crystal & case & method & zero-point energy [eV] \\
\hline
gaseous ZrCl4(OMe2) & name: tetrachloro(dimethyl ether)zirconium & ωB97X-D3(BJ) & 2.397 \\